DFT results

amorphous InGaZnO4 cooled from the melt at 270 K/ps, Zn atom (with a share of the trapped electrons; neighbours O at 1.95, 1.97 and 2.01 Å; nearest metal Ga at 2.56 Å; 1.66 Å from the defect) at an O vacancy (charge 0; the missing O was bonded to 1 In, 1 Ga and 2 Zn; nearest metals Zn at 1.7 Å, Zn at 1.7 Å, Ga at 1.7 Å, In at 2.4 Å and In at 3.4 Å) | r2SCAN (remark: a learned potential made the glass; includes a lasting rearrangement of the glass) | increase in s-electron count within the atomic sphere relative to the same atom without the defect: 0.06
α-cristobalite SiO2(101) with 4.9 single silanols per nm², reaction O-SiMe3* + InMe3 → O-InMe2* + SiMe4 (inhibitor's displacement; following O-H* + SiMe3(NMe2) → O-SiMe3* + HNMe2; the grafted Si is bonded to one O of the surface), 1.63 nm² cell | HSE06-D3(BJ)//r2SCAN+rVV10 (remark: not checked against measurements) | adsorption energy of the reactant before it reacts (negative values mean binding): -0.99 eV | reaction energy from separated reactants to separated products: -0.16 eV | reaction energy ΔE, separated reactants → adsorbed products (before desorption): -0.71 eV | desorption energy E_des (gaseous product): 0.55 eV